Calculated properties

Formula & Space group & Method & Bulk-to-shear modulus ratio & Longitudinal sound velocity v_L [km s⁻¹] & Sound velocity v_T (shear mode) [km s⁻¹] & Mean sound speed [km s⁻¹] & Debye temp. [K] & Minimum lattice thermal conductivity [W m⁻¹ K⁻¹] \\
\hline
orthorhombic KAsO2 & #57 & DFT-r2SCAN & 1.63 & 3.70 & 2.15 & 2.39 & 271 & 0.65 \\